Simulation summary

Compound & Symmetry & System & Theory & Remark & Electronic density of states near the Fermi level (within about 0.2 eV) [states/eV per atom] \\
\hline
In2CuIrSn2 & R-3m, no. 166 & (11-20) surface plane, 9.0 Å film & PBE & doubtful & 0.472 \\